Crystal  Space group  System  Functional  Remark  Result
Mo(110) slab with a p(2×1) array of O adatoms in threefold-coordinated hollows (½ monolayer)  -  surface Mo atom (bonded to 10 Mo, and to F of the adsorbate; 1.1 Å below the adsorbate-free surface's top heavy atom) beside reacted MoF6 (split into F4Mo (on Mo and O) and 2 × F (on Mo)), at a coverage of 0.89/nm²  r2SCAN ΔSCF on r2SCAN+rVV10 geometries  its lab check passed, but had no case like this; other products may be lower  binding energy of the Mo 3d5/2 photoemission line (zero at the Fermi level, calibrated using one measured line) 228.07 eV; ΔBE(Mo 3d5/2) vs. the substrate peak 0.18 eV; Mo 3d5/2 core-level shift excluding final-state screening, relative to the same line of the substrate 0.27 eV; core-hole screening contribution to the Mo 3d5/2 BE shift relative to the substrate signal -0.09 eV
Ni(CH2CHCH2)(CH2CCH2) dissociation into Ni(CH2CHCH2) and CH2CCH2 on the Ni-terminated (100) surface of δ-Ni2Si (lattice axes b < a < c)  -  -  optB88-vdW//rev-vdW-DF2  the same calculation in rev-vdW-DF2 missed its lab check  forward activation barrier from the adsorbed reactant 0.55 eV
full-Heusler Ni2HfSn  Fm-3m  r2SCAN-optimized geometry  HSE06  -  ballistic conductance per unit area across the (001) plane 0.457 ×10¹⁵ S/m²; ballistic conductance per unit area across the (110) plane 0.476 ×10¹⁵ S/m²; ballistic conductance per unit area across the (111) plane 0.495 ×10¹⁵ S/m²
amorphous gallium zinc oxide with an atomic Ga:Zn ratio of 1:2  -  O atom (bonded to 1 Ga and 3 Zn; to 1 Ga and 2 Zn without the defect; 3.02 Å from the defect) at an O vacancy (charge 0; the missing O was bonded to 4 Zn; nearest metals Zn at 1.5 Å, Zn at 1.5 Å, Zn at 1.8 Å, Ga at 2.9 Å and Zn at 3.0 Å)  r2SCAN  not checked against measurements; a learned potential made the glass; with the core hole its sign may differ  initial-state oxygen 1s core-electron binding energy minus its mean value in the film without defects 0.42 eV; initial-state ΔBE(O 1s) vs. the same atom without the defect 0.63 eV
isolated slab with 6 metal-atom layers built from bulk ferroelectric Pca21 Hf0.5Zr0.5O2 in the (001) orientation  -  polarization along the c axis, alternating Hf/Zr layers, per 26 Å² surface cell: 3 adsorbed H2O per side, 1 H⁺ moved from the positive to the negative side  r2SCAN+rVV10  not checked against measurements  tensile (+) or compressive (−) surface stress along the cell's 5.04 Å axis 0.00 N/m; in-plane surface stress normal to the 5.04 Å lattice vector (positive = tensile) -1.54 N/m; unsigned shear surface stress along the cell's 5.04 Å side 0.45 N/m
amorphous In-Ga oxide (In:Ga = 1:5)  -  O atom (bonded to 3 Ga at 1.84 to 2.00 Å), defect-free, quenched sample 2  LAK on r2SCAN geometries  such values missed their lab check; a learned potential made the glass; the sign means little, as η is near 1  ¹⁷O C_Q -3.53 MHz
third transition state in the aqueous cleavage of the Si-O bond of Si(OH)3-OPO(OH)2 (a cluster model of phosphosilicate glass) by water (helped by H3PO4)  -  3 further explicit waters, etchant at 1 mol/L, associative path; at this point: Si-O breaks  B3LYP-D4/C-PCM  -  length of the Si–O bond to the leaving group 2.209 Å; absolute value of the imaginary frequency 146 cm⁻¹
amorphous TiO2 with 4.1 OH/nm²  -  reaction O-H* + HfCl4 → O-HfCl3* + HCl, 1.46 nm² surface unit cell, gas-phase pressure of 10 Pa  transition-state theory on ωB97M-V//r2SCAN+rVV10  not checked against measurements; one patch of a glass that a learned potential made; with estimated vibrations  Ea,des of the gaseous product at 250 °C (Arrhenius) 0.51 eV; log10 k_des (k_des in s⁻¹) for the gaseous product at 250 °C 10.9
shorted GaN thin-film capacitor (wurtzite structure, (0001) orientation) with ZrB2(0001) electrodes terminated by boron  -  8 cation layers, AlB2-type ZrB2 pseudomorphic to the film, single ferroelectric domain, abrupt junctions  r2SCAN+rVV10  not checked against measurements; sensitive to the k-mesh; a band edge is near the Fermi level in r2SCAN+rVV10, so carriers may spill into the film  D (mid-film) 140.6 μC/cm2
single Cl-for-Mo substitution 2.4 Å deep in the Si-terminated (10-11) slab of hexagonal MoSi2  -  Cl displaced from the lattice site after relaxation  RPBE on rescaled rev-vdW-DF2 geometries  the same calculation in rev-vdW-DF2 missed its lab check on pure metals; metastable, as a structure with a displaced host atom lies over 1 eV lower  E_f(Cl_Mo) vs. HCl(g) − 0.5 H2(g) and solid Mo 6.08 eV
amorphous In-Ga-Zn oxide (In:Ga:Zn = 5:1:6)  -  Zn atom (bonded to 3 O and 2 H; to 4 O without the defect; 1.83 Å from the defect) at an O vacancy holding two H (charge 0; as two H on metals; the missing O was bonded to 1 In and 3 Zn; nearest metals Zn at 1.9 Å, Zn at 1.9 Å, In at 2.1 Å, Zn at 2.2 Å and In at 3.6 Å)  HSE06 on r2SCAN geometries  such values missed their lab check; a learned potential made the glass  ⁶⁷Zn quadrupole coupling constant (C_Q) 25.5 MHz
Hf0.5Zr0.5O2 (polar orthorhombic Pca2₁) doped with Mg on 3.12% of the cation sublattice and charge-balanced by vacancies on 1.56% of O sites  -  zero external stress, random alloy modelled by one Zr16Hf15MgO63 SQS  LDA  not checked against measurements  cell length a 5.188 Å; b lattice parameter 4.996 Å; lattice parameter c 5.026 Å
the reaction cyclo[C(CH2CH3)(SiI3)CHCHCHCH]* → (EtCp)* + SiI3* on Ni/Si-terminated NiSi(111)  -  -  optB88-vdW//rev-vdW-DF2  the same calculation in rev-vdW-DF2 missed its lab check; the saddle is mainly another motion than the bond's breaking; further bonds break past the saddle  forward activation barrier from the adsorbed reactant 0.66 eV; transition-state energy relative to the gas-phase reactant -1.20 eV
VSi2  P6_222  self-supporting film (orientation (10-10), thickness 0.35 nm), 5 atomic layers, symmetric Si termination, as-cut d12 = 0.64 Å to the subsurface Si layer  PBEsol on rescaled r2SCAN geometries  functionals differ widely on its moments  density of states at the Fermi level 0.550 states/(eV atom)
one Fe atom on suspended single-layer 1H-MoSe2 with two adjacent Se2 double vacancies, each an empty column  -  at the energy maximum along the penetration reaction coordinate  r2SCAN+rVV10  -  sheet distortion energy (E_dist) 0.32 eV
electron-induced dipolar dissociation of gaseous CaF2 into F⁻ and CaF⁺  -  -  r2SCAN-D4//ωB97X-D3(BJ)  not checked against measurements  minimum energy thermochemically required for the reaction at 0 K 8.43 eV
V_O near the interface of orthorhombic Hf0.5Zr0.5O2 with its (100) face on amorphous Al2O3  -  0.7 Å into the amorphous Al2O3 from interface 1, total charge +2, reaction: H in the O vacancy + H on a nearby anion → the vacancy + H2  HSE06  one path at one site in one model; not checked against measurements  Ea,rev 0.21 eV
Si2N2O  Cmc21  C on N's site next to O on N's site, charge +1, C1 symmetry  r2SCAN  -  ⟨d(C–Si)⟩ over 3 Si neighbors of the defect C 1.804 Å; ⟨d(O–Si)⟩ over 3 Si neighbors of the defect O 1.782 Å; total magnetic moment (spin contribution) 1 μ_B
amorphous phase of In-Ga-Zn-O with 1:3:2 cation stoichiometry  -  Zn atom (bonded to 4 O; 3.40 Å from the defect) at an O vacancy (charge +2; the missing O was bonded to 3 Ga; nearest metals Ga at 1.9 Å, Ga at 1.9 Å, Ga at 2.4 Å, Zn at 2.7 Å and Zn at 3.1 Å)  LAK on r2SCAN geometries  such values missed their lab check; a learned potential made the glass  ⁶⁷Zn quadrupole coupling constant (C_Q) -16.2 MHz
V + Ir system (two neutral atoms in free space)  -  energetically lowest electronic state obtained  scalar-relativistic r2SCAN  -  energy separation of the two lowest-lying electronic configurations found at an internuclear distance of 0.3 Å 0.27 eV; energy separation of the two lowest-lying electronic configurations found at an internuclear distance of 0.35 Å 0.09 eV; energy separation of the two lowest-lying electronic configurations found at an internuclear distance of 0.45 Å 0.12 eV; energy separation of the two lowest-lying electronic configurations found at an internuclear distance of 0.5 Å 0.53 eV; energy separation of the two lowest-lying electronic configurations found at an internuclear distance of 0.6 Å 0.67 eV; energy separation of the two lowest-lying electronic configurations found at an internuclear distance of 0.7 Å 0.78 eV
GeH4/Si(110):H, with each top-layer Si bonded to a single H  -  molecularly adsorbed at 0.80 per nm²  r2SCAN+rVV10  not checked against measurements  electronic adsorption energy ΔE_ads, exothermic negative -0.15 eV
Os2Al3  I4/mmm  antisite disorder, long-range order parameter 0.75, where 1 is ordered and 0 random, begun with parallel moments  PBEsol  -  density 11.0 g/cm^3; volume change relative to the perfect crystal with the same number of lattice sites (uncertainty at least 0.5 percentage points) 2.3 %
SiI2OC(CH3)(CHC(CH3)(O)) adsorbed on Si-terminated MnP-type RhSi(011) (axes b < a < c)  -  -  optB88-vdW//rev-vdW-DF2  the same calculation in rev-vdW-DF2 missed its lab check  E_f vs. CH4(g), H2O(g), SiH4(g), HI(g) and H2(g) -0.10 eV
clean (100) surface of copper  -  reaction SiMe3(NMe2) → SiMe3* + NMe2* (SiMe3(NMe2) = (dimethylamino)trimethylsilane), 1.01 nm² of surface per supercell  RPBE//r2SCAN+rVV10  not checked against measurements  ΔE, separated reactants → adsorbed products 1.38 eV